First-principles data

SnZnMn₆ in Pm by DFT (PBEsol) -> density of states within about 0.2 eV of the Fermi level 1.095 states/eV per atom, spin polarisation near the Fermi level -9.83 %, largest spin moment on one atom 2.304 μB
Zn₂Sn₄Pb₂SeS₇ in P1 by r2SCAN meta-GGA -> mean electron mass 0.32 m_e
SnPb₅S₅Te in P3m1, -1.5% (0001) biaxial strain by rev-vdW-DF2 -> density of states within about 0.4 eV of the Fermi level 0.075 states/eV per atom, energy relative to the unstrained cell 2.813 meV/atom, mean in-plane stress, positive in tension -1.012 GPa
VCu2Ge in I4/mmm, -1% uniaxial strain along [110] by r2SCAN meta-GGA -> lattice constant a 3.566 Å, lattice constant c 8.101 Å, density 8.080 g/cm³, mean distance to the nearest neighbour 2.510 Å, shortest distance from Ge to its first shell of neighbours 2.510 Å, longest distance from Ge to its first shell of neighbours 2.698 Å
GaCo₆Mn₅ in Cmmm by MACE-MPA-0 (machine-learned potential) -> shear modulus (Hill average) 102.1 GPa, Young's modulus (Hill average) 257.4 GPa, Poisson's ratio (Hill average) 0.261, longitudinal speed of sound in a polycrystal 6.231 km/s, transverse speed of sound in a polycrystal 3.546 km/s, elastic Debye temperature 514.0 K
ReSnS₄ in P2/m by r2SCAN meta-GGA (remark: doubtful: it includes the strain energy of another functional's geometry) -> energy of formation -0.35 eV/atom
In₆AuNiCoPd in Pm, +3% biaxial strain parallel to (001), zero out-of-plane strain by DFT-LDA -> computed band gap 0.00 eV
RhCo in P-3m1 by PBEsol+SOC -> net moment 0.93 μB/atom
AlMo₄ in I4/m by MS1 -> density of states within about 0.2 eV of the Fermi level 0.546 states/eV per atom
HgBr2 in Cmc21, at 3 GPa by SevenNet-l3i5+D3(BJ) (machine-learned potential) -> lowest optical phonon at the zone centre (negative if imaginary) 23.99 cm⁻¹
Ni₃FeCa₂P₄ in P-4m2 by BEEF-vdW (remark: not the ground state) -> net moment 0.17 μB/atom
IrRuTaMg in F-43m by DFT (PBEsol) (remark: without LO-TO splitting) -> top optical phonon 336 cm-1
PdNiCo₆ in Pm, Pm-ordered, unlike-pair fraction 67% by r2SCAN meta-GGA -> density 9.552 g/cm³, mean distance to the nearest neighbour 2.450 Å, lattice constant a 5.038 Å, lattice constant b 8.194 Å, lattice constant c 6.676 Å, β of the conventional cell 101.0 °
HfFe2Al in Fm-3m, +2% uniaxial strain along [110] by HISS -> net moment 0.25 μB/atom
Ba₃As₂S₈ in P-3m1, -1.5% (0001) biaxial strain by DFT (PBEsol) -> mean electron mass 0.32 m_e
Ru₄Ag₃ in R-3m, -1% (0001) biaxial strain by r2SCAN meta-GGA -> strain normal to the (0001) plane 0.680 %
Ca2Cu3PdGe2P2 in C2 by PET-OMat-S (machine-learned potential) -> energy of formation -0.57 eV/atom
AgTiSi₂ in P4/nmm by r2SCAN meta-GGA -> energy of formation -0.20 eV/atom
ZnHg₃STe₃ in R3m by DFT-LDA -> energy of formation -0.24 eV/atom
InKC₂O₆ in R-3 by PBEsol+D3(BJ) -> computed smallest direct gap 3.930 eV
C₇H₅FO₂ (fluorobenzoic acid) in P2₁ by MS-PBEl (remark: doubtful) -> hole mass (harmonic mean over directions) 4.712 m_e
K3Ba6SbAs2O3 in C2/m by MACE-MPA-0 (machine-learned potential) -> lowest optical phonon at the zone centre (negative if imaginary) -29.93 cm⁻¹
Hg₂Cd₂MgS₅ in R3m, at 8 GPa by TASK -> computed smallest direct gap 1.678 eV
SnZrTiS₆ in R3 by HSE06 hybrid DFT -> computed band gap 1.09 eV